Task: estimate the r²SCAN result for an Y2CTe(10-12) slab in P63/mmc.
Answer: work function φ 2.7 eV

Task: estimate the r²SCAN result for the (211) surface of cubic SrMoO3 in Pm-3m.
Answer: surface energy per unit area 1.5 J/m²

Q: What does r²SCAN give for MgNi5As2 in I4/mmm?
A: The magnetic moment is 0.0 μB per atom.

Task: estimate the r²SCAN result for a Ca3Bi4(1 0 0) slab in Fdd2.
Answer: surface energy per unit area 0.5 J/m²

Task: estimate the HSE06 result for Tb2Ti2O5S2 in I4/mmm (remark: 4f levels left out).
Answer: calculated minimum direct band gap 1.92 eV and calculated SOC-corrected band gap 1.84 eV

Task: estimate the r2SCAN with the gap of HSE06, with independent particles result for MnAl2Si in P21/c.
Answer: thin-film extinction coefficient (k) at λ = 365 nm 2.03 and refractive index n of the film at 365 nm 4.35

Task: estimate the perturbation theory (r2SCAN) result for Tl2HfTe3 in P21/m.
Answer: ε_inf specified in the AMSET settings 13.0

Task: estimate the r²SCAN result for RbF3 in P212121.
Answer: volume per atom 18 A^3/atom

Q: What does r2SCAN+rVV10 give for YScZn in Pnma?
A: The B0 is 64 GPa.

Q: What does r2SCAN+U give for O3-NaCoO2 in R-3m?
A: The volume per atom is 9 A^3/atom.

Task: estimate the r2SCAN+rVV10 result for Mg5SbI4 in I4/m.
Answer: E_form -0.5 eV atom⁻¹

Q: What does Boltzmann equation in r2SCAN+U give for Ba3Cu2O5 in Immm (remark: without scattering by spins)?
A: The r2SCAN+U Boltzmann-transport phonon thermal conductivity anisotropy factor (highest/lowest direction) at T = 300 K is 1.24, the lowest directional κL at 300 K (r2SCAN+U, phonon BTE) is 4.45 W/mK and the r2SCAN+U direction-averaged lattice thermal conductivity κL at 300 K is 4.82 W/mK.

Q: What does r2SCAN+U give for LiVO(PO4) in Pnma?
A: The shear modulus G is 64 GPa and the elastic modulus (E) is 160 GPa.

Task: estimate the r²SCAN result for a KMgAs(0 0 1) slab in P4/nmm.
Answer: surface energy per unit area 0.2 J/m²

Q: What does r2SCAN+rVV10, with independent particles give for In5Te6 in C2/m (gap: HSE06)?
A: The film thickness required to reach an optical density of 3 at 193 nm is 65 nm, the refractive index n of the film at 193 nm is 1.34 and the thin-film extinction coefficient (k) at λ = 193 nm is 1.69.

Task: estimate the r²SCAN result for TbFeB in Pnma (wavelength: 633, thickness: 10).
Answer: colour coordinate b* 6, chroma 6, solar absorption efficiency of a flat surface 47 %, visible light transmittance of a film 10 nm thick 30 %, ⟨σ_abs⟩/V over the 400–700 nm band for a small sphere in H₂O 18.1 μm² per μm³ and ⟨σ_abs⟩/V over the 700–1350 nm band for a small sphere in H₂O 5.6 μm² per μm³